Calculated properties

Within MACE-MPA-0 (machine-learned potential), Ni2Si6Ti [P-3m1] is found to have a formation energy of -0.34 eV per atom.

Ba4GaSn8TlZn6 [I-42m] was studied in r2SCAN, where its formation energy equals -0.44 eV per atom.